| Compound | Case | Theory | Remark | E_B(N 1s) (adsorbate-free surface E_vac = 0, calibrated to one experimental line) [eV] |
|---|---|---|---|---|
| non-crystalline Al2O3 carrying 7.2 fluorine atoms per nm² of surface | N atom (bonded to H and 2 C, and to Al of the surface) of intact adsorbed HNMe2, adsorbed at a surface density of 0.90 × 10¹⁴ per cm² | PBEsol ΔSCF on r2SCAN+rVV10 geometries | its lab check passed, but had no case like this; one small patch, and a learned potential made the glass; the surface is metastable, as it has a lower form | 407.27 |